DFT results

| crystal | symmetry | theory | result |
|---|---|---|---|
| La5Sn2OSe | P4/mmm | r²SCAN+rVV10 | mean Bader basin volume (La) 25.4 Å³; mean Bader basin volume (Sn) 44.7 Å³; mean Bader basin volume (O) 12.7 Å³; mean Bader basin volume (Se) 38.9 Å³ |
| BiMg2VO6 | Pnma | r²SCAN | mean Bader basin volume (Bi) 21.1 Å³; mean Bader basin volume (Mg) 5.0 Å³; mean Bader basin volume (V) 7.4 Å³; mean Bader basin volume (O) 15.6 Å³ |
| BiSc6Se3S2 | C2/m | r²SCAN | mean Bader basin volume (Bi) 35.5 Å³; mean Bader basin volume (Sc) 11.6 Å³; mean Bader basin volume (Se) 30.1 Å³; mean Bader basin volume (S) 26.1 Å³ |
| Ca2Sn | Pnma | r²SCAN | mean Bader basin volume (Ca) 17.1 Å³; mean Bader basin volume (Sn) 61.6 Å³ |
| Fe3Pt | Pmmm | r²SCAN | mean Bader basin volume (Fe) 11.2 Å³; mean Bader basin volume (Pt) 18.3 Å³ |
| C13H13BrN2O2 | P21 | r²SCAN+rVV10 | mean Bader basin volume (C) 9.1 Å³; mean Bader basin volume (H) 6.0 Å³; mean Bader basin volume (O) 15.5 Å³; mean Bader basin volume (N) 18.0 Å³; mean Bader basin volume (Br) 35.3 Å³ |
| Sc3Pd2Cu | P-3m1 | r²SCAN | mean Bader basin volume (Sc) 11.1 Å³; mean Bader basin volume (Pd) 25.6 Å³; mean Bader basin volume (Cu) 21.0 Å³ |
| InAlWO6 | P-31c | r²SCAN | mean Bader basin volume (In) 11.7 Å³; mean Bader basin volume (Al) 3.1 Å³; mean Bader basin volume (W) 8.5 Å³; mean Bader basin volume (O) 12.6 Å³ |
| Sc6SbSe3 | P2_1/m | r²SCAN | mean Bader basin volume (Sc) 15.5 Å³; mean Bader basin volume (Sb) 37.6 Å³; mean Bader basin volume (Se) 31.0 Å³ |
| C15H18N2O4 | P-1 | r²SCAN+rVV10 | mean Bader basin volume (C) 9.1 Å³; mean Bader basin volume (H) 6.4 Å³; mean Bader basin volume (O) 13.4 Å³; mean Bader basin volume (N) 15.3 Å³ |
| Li6AuSn | R-3m | r²SCAN | mean Bader basin volume (Li) 3.9 Å³; mean Bader basin volume (Au) 51.6 Å³; mean Bader basin volume (Sn) 58.2 Å³ |
| NaTiVO5 | C2/c | r²SCAN | mean Bader basin volume (Na) 8.7 Å³; mean Bader basin volume (Ti) 6.9 Å³; mean Bader basin volume (V) 7.4 Å³; mean Bader basin volume (O) 15.2 Å³ |
| Y5Al4 | C2/m | r²SCAN | mean Bader basin volume (Y) 19.7 Å³; mean Bader basin volume (Al) 34.4 Å³ |
| PuRu3B2 | P6/mmm | r²SCAN | mean Bader basin volume (Pu) 18.3 Å³; mean Bader basin volume (Ru) 14.9 Å³; mean Bader basin volume (B) 7.6 Å³ |
| Fe2SnCl8 | C2/m | r²SCAN+U+rVV10 | mean Bader basin volume (Fe) 11.3 Å³; mean Bader basin volume (Sn) 21.9 Å³; mean Bader basin volume (Cl) 32.4 Å³ |
| AuTeO4 | P2_1/c | r²SCAN | mean Bader basin volume (Au) 17.3 Å³; mean Bader basin volume (Te) 8.8 Å³; mean Bader basin volume (O) 11.7 Å³ |